Simulation summary

When the Cl–H complex (Cl_O–H_i) in α-Al2O3 (charge +2, atom: Al with 5 O at 1.81 to 2.02 Å and 1 Cl at 2.13 Å, 2.1 Å from the defect) is calculated with HSE06 ΔSCF on r2SCAN geometries (remark: such values missed their lab check, which had only other elements), the EB(Al 2p) − EB(Al 2p, perfect crystal) is 0.65 eV.